First-principles data

r2SCAN meta-GGA run on La₂Y₃Ir₂ in C2/m finished: nearest neighbours (Y–Ir) = 2.82 Å, nearest neighbours (La–Ir) = 2.85 Å
r2SCAN meta-GGA run on Y₄NiZn in F4̄3m finished: electrons per atom (filled shells, Y 4d) = 2.2, band centre from the Fermi level (filled shells, Y 4d) = -1.35 eV, electrons per atom (filled shells, Ni 3d) = 8.9, band centre from the Fermi level (filled shells, Ni 3d) = -2.12 eV, electrons per atom (filled shells, Zn 3d) = 10, band centre from the Fermi level (filled shells, Zn 3d) = -6.95 eV